When the earliest transition state on the aqueous HO$_{2}$⁻ oxidation path of the Si-Ge bond of the SiGe cluster Si(GeH$_{3}$)(SiH$_{3}$)(OH)-GeH$_{3}$ (3 further explicit waters, etchant at 1 mol/L, multistep oxidation; at this point: Si-O forms) is calculated with ωB97M-V/SMD//B3LYP-D4, the Si-Ge Wiberg bond order (bond to the leaving group) is 0.87, the intrinsic atomic orbital charge on the central Si is 0.67 e, the intrinsic atomic orbital charge on the leaving Ge is 0.12 e and the Si-O Wiberg bond order (forming bond) is 0.17.